DFT results

Compound	Space group	Method	Result	experiment
orthorhombic Na-In-Sn compound NaInSn2	No. 19	r2SCAN	volumetric mass density 5.19 g cm⁻³; decomposition energy ΔE_d (compound minus competing phases) 2 meV atom⁻¹; cohesive energy E_c 2.71 eV/atom	-
HfZrTaW3	R3m	r2SCAN	volumetric mass density 14.85 g cm⁻³; decomposition energy ΔE_d (compound minus competing phases) -4 meV atom⁻¹; cohesive energy E_c 7.45 eV/atom; DOS at the Fermi level 0.45 per eV per atom	-
monoclinic MgTeO4	No. 13	r²SCAN+rVV10	volumetric mass density 5.48 g cm⁻³; decomposition energy ΔE_d (compound minus competing phases) -56 meV atom⁻¹; cohesive energy E_c 4.46 eV/atom	-
KNbWO6	Ima2	r²SCAN+rVV10	volumetric mass density 4.86 g cm⁻³; decomposition energy ΔE_d (compound minus competing phases) 6 meV atom⁻¹; cohesive energy E_c 6.30 eV/atom	-
tetragonal Li2Ca2Ta3O10 (lithium calcium tantalum oxide)	No. 139	r2SCAN	volumetric mass density 6.48 g cm⁻³; decomposition energy ΔE_d (compound minus competing phases) 58 meV atom⁻¹; cohesive energy E_c 6.54 eV/atom; DOS at the Fermi level 0.15 per eV per atom	-
rhombohedral GeAs2Te4	No. 166	r²SCAN+D4	volumetric mass density 6.29 g cm⁻³; decomposition energy ΔE_d (compound minus competing phases) 32 meV atom⁻¹	density 6.26 g/cm³ (trigonal, X-ray density)
orthorhombic PbIn2O5 (lead indium oxide)	No. 62	r2SCAN	volumetric mass density 7.98 g cm⁻³; decomposition energy ΔE_d (compound minus competing phases) 91 meV atom⁻¹; cohesive energy E_c 4.15 eV/atom	-
orthorhombic Sc3RhSi3 (scandium rhodium silicide)	No. 62	PBEsol	volumetric mass density 4.57 g cm⁻³; decomposition energy ΔE_d (compound minus competing phases) -11 meV atom⁻¹; DOS at the Fermi level 0.56 per eV per atom	-
tetragonal SmMg2H7 (samarium magnesium hydride)	No. 92	HSE06+D3	volumetric mass density 4.02 g cm⁻³; decomposition energy ΔE_d (compound minus competing phases) 6 meV atom⁻¹	-
orthorhombic Pd5Zn2P (palladium zinc phosphide)	No. 55	r2SCAN	volumetric mass density 10.10 g cm⁻³; decomposition energy ΔE_d (compound minus competing phases) 25 meV atom⁻¹; cohesive energy E_c 3.88 eV/atom; DOS at the Fermi level 0.32 per eV per atom	-
rhombohedral Fe4GeAs3	No. 146	r2SCAN	volumetric mass density 7.38 g cm⁻³; decomposition energy ΔE_d (compound minus competing phases) 244 meV atom⁻¹; cohesive energy E_c 3.76 eV/atom; DOS at the Fermi level 0.48 per eV per atom	-
orthorhombic Ca3AlAs3 (calcium aluminum arsenide)	No. 62	r2SCAN	volumetric mass density 3.60 g cm⁻³; decomposition energy ΔE_d (compound minus competing phases) -32 meV atom⁻¹; cohesive energy E_c 3.91 eV/atom	-
hexagonal Au-Ga compound Au2Ga3	No. 194	r2SCAN	volumetric mass density 10.66 g cm⁻³; decomposition energy ΔE_d (compound minus competing phases) 1 meV atom⁻¹; cohesive energy E_c 3.29 eV/atom; DOS at the Fermi level 0.27 per eV per atom	-
cubic Zr-Ru-Al compound Zr6Ru7Al16	No. 225	r2SCAN	volumetric mass density 6.03 g cm⁻³; decomposition energy ΔE_d (compound minus competing phases) 23 meV atom⁻¹; cohesive energy E_c 5.38 eV/atom; DOS at the Fermi level 0.53 per eV per atom	-
orthorhombic Mn-Pd compound Mn3Pd7	No. 65	r²SCAN+rVV10	volumetric mass density 10.33 g cm⁻³; decomposition energy ΔE_d (compound minus competing phases) 10 meV atom⁻¹; cohesive energy E_c 4.55 eV/atom; DOS at the Fermi level 0.59 per eV per atom	-
tetragonal Hf-Au compound HfAu	No. 123	r2SCAN	volumetric mass density 16.07 g cm⁻³; decomposition energy ΔE_d (compound minus competing phases) 150 meV atom⁻¹; cohesive energy E_c 5.33 eV/atom; DOS at the Fermi level 0.86 per eV per atom	-
orthorhombic Sr-Pt-Sn compound SrPtSn	No. 62	r2SCAN	volumetric mass density 9.11 g cm⁻³; decomposition energy ΔE_d (compound minus competing phases) -36 meV atom⁻¹; cohesive energy E_c 4.51 eV/atom; DOS at the Fermi level 0.39 per eV per atom	-
trigonal Ti3Se2S4	No. 156	r²SCAN+D4	volumetric mass density 3.88 g cm⁻³; decomposition energy ΔE_d (compound minus competing phases) 2 meV atom⁻¹; DOS at the Fermi level 0.11 per eV per atom	-
tetragonal PrAgSb2 (praseodymium silver antimonide)	No. 129	r2SCAN	volumetric mass density 7.79 g cm⁻³; decomposition energy ΔE_d (compound minus competing phases) -60 meV atom⁻¹; DOS at the Fermi level 0.18 per eV per atom	-
orthorhombic Zn2SnGeN4	No. 31	r2SCAN	volumetric mass density 6.36 g cm⁻³; decomposition energy ΔE_d (compound minus competing phases) 11 meV atom⁻¹; cohesive energy E_c 3.86 eV/atom	-
cubic Ca-Ni-Ga compound Ca3Ni4Ga4	No. 217	r2SCAN	volumetric mass density 5.35 g cm⁻³; decomposition energy ΔE_d (compound minus competing phases) -35 meV atom⁻¹; cohesive energy E_c 3.80 eV/atom; DOS at the Fermi level 0.39 per eV per atom	-
orthorhombic Sr-Mg-Cu compound SrMgCu10	No. 47	r2SCAN	volumetric mass density 7.09 g cm⁻³; decomposition energy ΔE_d (compound minus competing phases) 29 meV atom⁻¹; cohesive energy E_c 3.57 eV/atom; DOS at the Fermi level 0.30 per eV per atom	-
orthorhombic Zr4Ga2S (zirconium gallium sulfide)	No. 55	r2SCAN	volumetric mass density 6.13 g cm⁻³; decomposition energy ΔE_d (compound minus competing phases) 233 meV atom⁻¹; cohesive energy E_c 5.24 eV/atom; DOS at the Fermi level 0.78 per eV per atom	-
orthorhombic Y4O4S3	No. 38	r2SCAN	volumetric mass density 4.61 g cm⁻³; decomposition energy ΔE_d (compound minus competing phases) 27 meV atom⁻¹; cohesive energy E_c 6.51 eV/atom	-